DFT results

Li2CaPuO6 (#148) by DFT (r2SCAN) → formation energy -2.35 eV/atom
Y4Ag (I4/mmm) by DFT (r2SCAN) → formation energy -0.09 eV/atom